Calculated properties

formula, space group, case, functional, remark, result
VCsS₂, "C2/c, no. 15", -3% uniaxial strain along [010], DFT (r2SCAN), doubtful, "elastic strain energy 1.751 meV atom⁻¹; uniaxial stress (+ tensile, − compressive) -0.622 GPa"
chalcopyrite silver gallium sulfide, "I4̄2d, no. 122", -3% biaxial strain in the (001) plane, DFT-PBEsol, -, elastic strain energy 8.494 meV atom⁻¹; half-trace of the in-plane stress tensor (compression negative) -2.206 GPa
NaSbSe₂, "R3̄m, no. 166", +1.5% biaxial strain in the (11-20) plane, MS0, -, elastic strain energy 2.551 meV atom⁻¹; half-trace of the in-plane stress tensor (compression negative) 1.194 GPa
Ge4RuP4, P1, +1.5% biaxial strain in the (001) plane, PET-MAD-S 1.6 (machine-learned potential), -, elastic strain energy 4.869 meV atom⁻¹; half-trace of the in-plane stress tensor (compression negative) 2.789 GPa
BiHgLiF₆, "P3, no. 143", -0.5% uniaxial strain along [0001], DFT (r2SCAN), -, "elastic strain energy 0.085 meV atom⁻¹; uniaxial stress (+ tensile, − compressive) -0.429 GPa"
γ-InSe, R3m, +3% uniaxial strain along [1-100], PBEsol+D3, -, "elastic strain energy 4.464 meV atom⁻¹; uniaxial stress (+ tensile, − compressive) 1.580 GPa"
MgAs2O6, P-31m, -1.6% uniaxial strain along [11-20], TPSS, -, "elastic strain energy 2.518 meV atom⁻¹; uniaxial stress (+ tensile, − compressive) -4.626 GPa"
LaK₂RbCl₆, "R3, no. 146", +1.5% uniaxial strain along [0001], DFT-PBEsol, -, "elastic strain energy 0.241 meV atom⁻¹; uniaxial stress (+ tensile, − compressive) 0.147 GPa"
In4AlP4As, Imm2, +1.5% biaxial strain in the (010) plane, r²SCAN+D3(BJ), -, elastic strain energy 4.888 meV atom⁻¹; half-trace of the in-plane stress tensor (compression negative) 2.083 GPa
ordered MgS₀.₆Se₀.₄, "Cm, no. 8", "+2.4% biaxial strain in the (001) plane, other dimensions held", DFT (r2SCAN), -, elastic strain energy 10.29 meV atom⁻¹; half-trace of the in-plane stress tensor (compression negative) 2.725 GPa
ScAlN2, Pmmn, "+3% uniaxial strain along [100], other dimensions held", DFT-PBEsol, -, "elastic strain energy 13.07 meV atom⁻¹; uniaxial stress (+ tensile, − compressive) 14.11 GPa"
AgTeO, "P1, no. 1", -1% biaxial strain in the (001) plane, PET-OMAD-S (machine-learned potential), doubtful: it relaxed to a cell whose proportions differ from the given one's by over 8%, elastic strain energy -2.986 meV atom⁻¹; half-trace of the in-plane stress tensor (compression negative) 1.351 GPa
Al₃InSbAs₃, "P3m1, no. 156", "+3% biaxial strain in the (10-10) plane, other dimensions held", optB88-vdW, -, elastic strain energy 19.04 meV atom⁻¹; half-trace of the in-plane stress tensor (compression negative) 3.492 GPa
Sn₃Pb₇, "C2/m, no. 12", -1% biaxial strain in the (001) plane, PET-OMAD-S (machine-learned potential), -, elastic strain energy 0.785 meV atom⁻¹; half-trace of the in-plane stress tensor (compression negative) -0.432 GPa
Pb₂MgI₆, "C2/m, no. 12", +1.5% uniaxial strain along [010], rVV10, -, "elastic strain energy 0.632 meV atom⁻¹; uniaxial stress (+ tensile, − compressive) 0.337 GPa"
AlInPAs, "R3m, no. 160", +1% biaxial strain in the (0001) plane, DFT-PBEsol, -, elastic strain energy 2.083 meV atom⁻¹; half-trace of the in-plane stress tensor (compression negative) 1.437 GPa